[r2SCAN] Fe2Pt3Ni3 (Pmmm), neutral H interstitial, 32-atom cell: N(E) within ~0.4 eV of E_F = 0.629 states/eV per atom, spin polarization near E_F = -60.43 %, net spin magnetic moment per cell = 41.07 μ_B, largest atomic spin magnetic moment = 3.433 μ_B
[r²SCAN+D3(BJ)] trigonal SnGe3C2 (P3m1), neutral vacancy on the C sublattice (next to 1 Ge and 3 Sn), calculated in a cell of 24 atoms: N(E) within ~0.4 eV of E_F = 0.217 states/eV per atom
[PBEsol] hexagonal intermetallic Mg3In (P6_3/mmc), Ge incorporated on the In sublattice, 1 in every 12 substituted: N(E) within ~0.4 eV of E_F = 0.431 states/eV per atom
[HSE06] AgRhF5 (C2/c): N(E) within ~0.4 eV of E_F = 0.106 states/eV per atom, spin polarization near E_F = -95.51 %, largest atomic spin magnetic moment = 0.574 μ_B
[PBEsol] La3BiO (R-3m), N substituting for O, 1 in 9: N(E) within ~0.4 eV of E_F = 1.020 states/eV per atom
[PBEsol] C54 TiSi2 (Fddd): N(E) within ~0.4 eV of E_F = 0.368 states/eV per atom
[r2SCAN] orthorhombic intermetallic La5Ru2Zn (Fmmm), neutral vacancy on the Ru sublattice, calculated in a cell of 32 atoms: N(E) within ~0.4 eV of E_F = 0.994 states/eV per atom
[BEEF-vdW] 4Hb-TaSe2 (P6_3/mmc): N(E) within ~0.4 eV of E_F = 0.553 states/eV per atom
[LAK] cubic Laves phase TaCr2, Cd incorporated on the Cr sublattice, 1 in every 16 substituted: N(E) within ~0.4 eV of E_F = 0.733 states/eV per atom
[mBEEF] TiCoNiZn (I-4m2): N(E) within ~0.4 eV of E_F = 0.525 states/eV per atom
[HSE06] trigonal NbMo3Se6Te2 (P3m1), neutral vacancy on the Te sublattice (site 2 of 2), calculated in a cell of 36 atoms: N(E) within ~0.4 eV of E_F = 0.211 states/eV per atom
[r2SCAN] CaAgCu4 (F-43m), neutral Cu vacancy, 24-atom cell: N(E) within ~0.4 eV of E_F = 0.360 states/eV per atom
[MS-PBEl] Ni2B (Fm-3m), neutral Ni vacancy, 24-atom cell: N(E) within ~0.4 eV of E_F = 0.369 states/eV per atom
[BEEF-vdW] B2 RuSi, Au incorporated on the Ru sublattice, 1 in every 16 substituted: N(E) within ~0.4 eV of E_F = 0.347 states/eV per atom
[r2SCAN] Mg3Sc3CuGe2 (P31m), Sb substituting for Ge, 1 in 6: N(E) within ~0.4 eV of E_F = 0.492 states/eV per atom
[r2SCAN] monoclinic TaNb4Se2S2 (C2/m), P incorporated on the S sublattice, 1 in every 6 substituted: N(E) within ~0.4 eV of E_F = 0.481 states/eV per atom
[HSE06] orthorhombic niobium ruthenium phosphide NbRuP (Pnma): N(E) within ~0.4 eV of E_F = 0.233 states/eV per atom
[AM05] MAX-phase Ti2GaC: N(E) within ~0.4 eV of E_F = 0.392 states/eV per atom
[rMS-RPBEl] VPd (P4/nmm): N(E) within ~0.4 eV of E_F = 0.965 states/eV per atom
[WC] monoclinic lanthanum scandium titanium oxide La2ScTiO6 (P2_1/c): N(E) within ~0.4 eV of E_F = 0.322 states/eV per atom, spin polarization near E_F = 72.52 %, largest atomic spin magnetic moment = 0.680 μ_B
[r²SCAN+SOC] trigonal NbW3S6Te2 (P3m1), Cl incorporated on the S sublattice (site 2 of 6), 1 in every 18 substituted: N(E) within ~0.4 eV of E_F = 0.225 states/eV per atom
[optB88-vdW] tetragonal intermetallic HfPd5Al (P4/mmm): N(E) within ~0.4 eV of E_F = 0.198 states/eV per atom
[OFR2] trigonal titanium tantalum germanide TiTaGe (P31m), neutral vacancy on the Ge sublattice (9-fold site), calculated in a cell of 27 atoms: N(E) within ~0.4 eV of E_F = 0.615 states/eV per atom
[r2SCAN] rhombohedral intermetallic PtAuBi2 (R-3m), neutral vacancy on the Au sublattice, calculated in a cell of 28 atoms: N(E) within ~0.4 eV of E_F = 0.428 states/eV per atom
[r2SCAN] tetragonal strontium nickel phosphide SrNi6P2 (P4/mmm), neutral vacancy on the Ni sublattice (12-fold site), calculated in a cell of 36 atoms: N(E) within ~0.4 eV of E_F = 0.899 states/eV per atom, spin polarization near E_F = -26.70 %, largest atomic spin magnetic moment = 0.883 μ_B
[r2SCAN] trigonal Ba3InSb2O9 (P-3m1): N(E) within ~0.4 eV of E_F = 0.054 states/eV per atom
[r2SCAN] tetragonal yttrium scandium selenide YScSe2 (P4/mmm): N(E) within ~0.4 eV of E_F = 0.602 states/eV per atom
[BEEF-vdW] Co5Ni4Ag3 (Cm): N(E) within ~0.4 eV of E_F = 1.098 states/eV per atom, spin polarization near E_F = -70.14 %, largest atomic spin magnetic moment = 1.708 μ_B
[TM] tetragonal intermetallic Ca2Pt4AgGa3 (P-4m2), neutral native Ca interstitial, calculated in a cell of 40 atoms: N(E) within ~0.4 eV of E_F = 0.345 states/eV per atom
[BEEF-vdW] tetragonal intermetallic Mg5Ag4Cu (P4/mmm), neutral vacancy on the Mg sublattice (site 1 of 3), calculated in a cell of 40 atoms: N(E) within ~0.4 eV of E_F = 0.305 states/eV per atom
[r²SCAN+rVV10] trigonal tungsten titanium molybdenum telluride W2TiMoTe8 (P3m1), Cr incorporated on the W sublattice (site 1 of 2), 1 in every 6 substituted: N(E) within ~0.4 eV of E_F = 0.221 states/eV per atom, spin polarization near E_F = -4.67 %, net spin magnetic moment per cell = 0.111 μ_B, largest atomic spin magnetic moment = 2.526 μ_B
[optPBE-vdW] cubic titanium zinc nitride Ti3Zn3N (Fd-3m): N(E) within ~0.4 eV of E_F = 0.746 states/eV per atom